We ran ωB97M-V//r²SCAN+rVV10 on the reaction N-AlCl2* + H → N-AlCl* + HCl (ligand's removal by a hydrogen atom; following N-H* + AlCl3 → N-AlCl2* + HCl; the grafted Al is bonded to one N and two NH2 of the surface) on AlN(10-10) surface with every top-layer Al capped by one NH$_{2}$ and every top-layer N capped by one H (0.93 nm² supercell) (remark: not checked against measurements) and found that its adsorption energy before reaction (negative if bound) is 0.03 eV, its reaction energy (from the separated reactants to the separated products) is 1.10 eV, its reaction energy (from the separated reactants to the adsorbed products, before desorption) is 0.95 eV and its desorption energy of the gaseous product is 0.15 eV.